Simulation summary

- one adsorbed O atom on the bare (110) surface of GaAs: transition-state theory on rev-vdW-DF2 with r2SCAN+rVV10's prefactor (remark: the same calculation in r2SCAN+rVV10 missed its lab check on barriers; the saddle lies beneath the surface) site-to-site jump frequency per path along the second-easiest direction at 25 °C 1.1e-18 s⁻¹, site-to-site jump frequency per path along the second-easiest direction at 100 °C 1.7e-12 s⁻¹, site-to-site jump frequency per path along the second-easiest direction at 250 °C 2.1e-05 s⁻¹, site-to-site jump frequency per path along the second-easiest direction at 400 °C 0.17 s⁻¹
- one Ag adatom on strained Cu(110) (εxx = εyy = +1.5%): transition-state theory on r2SCAN+rVV10 (remark: not checked against measurements) site-to-site jump frequency per path along the second-easiest direction at 25 °C 3.8e-06 s⁻¹, site-to-site jump frequency per path along the second-easiest direction at 100 °C 0.015 s⁻¹, site-to-site jump frequency per path along the second-easiest direction at 250 °C 170 s⁻¹, site-to-site jump frequency per path along the second-easiest direction at 400 °C 32000 s⁻¹